We ran GGA-PBEsol on a film with its surfaces parallel to the (110) planes of CdO (cadmium oxide) (about 11 Å thick, with magnesium in place of the outermost cadmium) and found that its ionization energy is 4.9 eV.
When the (100) surface plane of MgBiS<sub>2</sub>Br (C2/m, no. 12) (12.6 Å thick film) is calculated with HSE, the ionization energy is 5.8 eV.
When the (101) surface plane of Cu<sub>2</sub>ZnI<sub>4</sub> (copper zinc iodide) (I-42m, no. 121) (10.6 Å thick film) is calculated with r²SCAN, the ionization energy is 5.4 eV.
When the (100) surface plane of Sr<sub>4</sub>PbSe<sub>5</sub> (strontium lead selenide) (I4/m, no. 87) (14.7 Å thick film) is calculated with HISS+SOC, the ionization energy is 4.7 eV.
We ran PBEsol+D3(BJ) on a nanosheet of Ga<sub>4</sub>TeS<sub>3</sub> (Cm, no. 8) (2L) (remark: doubtful) and found that its ionization energy is 4.9 eV.
We ran r²SCAN on the (100) surface plane of Cu<sub>2</sub>InAlTe<sub>4</sub> (copper indium aluminum telluride) (I-42m, no. 121) (9.1 Å thick film) and found that its ionization energy is 4.7 eV.
We ran HSE on the (010) surface of CsZnAs (C2/m) (6.3 Å film) and found that its ionization energy is 3.9 eV.
When the (100) surface plane of In<sub>5</sub>GaP<sub>6</sub> (indium gallium phosphide) (C2, no. 5) (18.5 Å thick film) is calculated with HISS, the ionization energy is 5.8 eV.
When a nanosheet of GeO (Pmn2<sub>1</sub>, no. 31) (4L) is calculated with r2SCAN+rVV10, the ionization energy is 5.1 eV.
When the (110) surface plane of half-Heusler TiRhSb (4.3 Å thick film) is calculated with r²SCAN, the ionization energy is 4.4 eV.
When the (100) surface of CuInS2 (Pnma) (12.8 Å film) is calculated with r2SCAN+D3(BJ), the ionization energy is 5.9 eV. Experiment gives CuInS2 (I-42d) an ionisation energy of 5.05 eV.
We ran r²SCAN on the (100) surface plane of ZnInNO (Pca2<sub>1</sub>, no. 29) (8.8 Å thick film) and found that its ionization energy is 5.5 eV.
We ran GGA-PBEsol on the (010) surface plane of IrSbS (Pca2<sub>1</sub>, no. 29) (12.0 Å thick film) and found that its ionization energy is 4.8 eV.
When a nanosheet of AlSiTe (R-3m, no. 166) (layer number N = 1) is calculated with LDA+SOC, the ionization energy is 5.1 eV.
We ran r²SCAN on the (100) surface of RbAuS2 (Cmcm) (14.2 Å film) and found that its ionization energy is 4.5 eV.
We ran TM on a film with its surfaces parallel to the (100) planes of Mg<sub>2</sub>TaN<sub>3</sub> (magnesium tantalum nitride) (approximately 10 Å in thickness, {11-20}-oriented with respect to the parent hexagonal axes) and found that its ionization energy is 4.8 eV.
We ran HSE on the (010) surface of CaLaAgTe3 (P21/m) (8.7 Å film) and found that its ionization energy is 5.3 eV.
When the (0001) surface of Sr3As2 (P-3m1) (6.7 Å film) is calculated with GGA-PBEsol, the ionization energy is 3.0 eV.
When a nanosheet of SnSeS is calculated with rSCAN, the ionization energy is 6.6 eV.
When the (100) surface of Pb3CdS4 (Imm2) (10.1 Å film) is calculated with HSE, the ionization energy is 5.3 eV.
We ran N12 on a film with its surfaces parallel to the (100) planes of CuNb<sub>2</sub>O<sub>6</sub> (copper niobium oxide) (around 11 Å in thickness, indices relative to the ordered structure's axes) (remark: not the ground state) and found that its ionization energy is 5.8 eV.
We ran HSE06+D3 on a nanosheet of BiInSb<sub>2</sub>Se<sub>6</sub> (Cm, no. 8) (layer number N = 1) (remark: doubtful) and found that its ionization energy is 5.8 eV.
We ran r2SCAN+rVV10 on the (001) surface plane of Pb<sub>2</sub>CdTe<sub>3</sub> (lead cadmium telluride) (Immm, no. 71) (19.9 Å thick film) and found that its ionization energy is 4.6 eV.
When the (010) surface plane of Al<sub>5</sub>P<sub>4</sub>Sb (Cm, no. 8) (7.9 Å thick film) is calculated with vdW-DF-cx, the ionization energy is 5.6 eV.
We ran HSE on the (11-20) surface of RbHS (R3m) (7.7 Å film) and found that its ionization energy is 5.2 eV.
When the (010) surface plane of Cu<sub>2</sub>HgSiS<sub>3</sub>Se (Cm, no. 8) (7.8 Å thick film) is calculated with MS0, the ionization energy is 5.7 eV.
When the (110) surface of Ba2Nb2O7 (C2/m) (6.2 Å film) is calculated with GGA-PBEsol, the ionization energy is 6.1 eV.
We ran rev-vdW-DF2 on a nanosheet of TiSn<sub>4</sub>S<sub>8</sub>Se<sub>2</sub> (C2/m, no. 12) (2L) and found that its ionization energy is 6.2 eV.
When the (001) surface plane of SrSnF<sub>6</sub> (strontium tin fluoride) (Fm-3m, no. 225) (4.4 Å thick film) is calculated with LDA, the ionization energy is 8.9 eV.
We ran TASK on a nanosheet of In<sub>2</sub>Po<sub>5</sub> (C2/m, no. 12) (layer number N = 1) and found that its ionization energy is 4.7 eV.
We ran r2SCAN+D4 on the (100) surface plane of InAl<sub>2</sub>NP<sub>2</sub> (Imm2, no. 44) (5.6 Å thick film) and found that its ionization energy is 5.6 eV.
We ran LDA on the (110) surface plane of MgZnSe<sub>2</sub> (magnesium zinc selenide) (I-42d, no. 122) (8.2 Å thick film) and found that its ionization energy is 6.2 eV.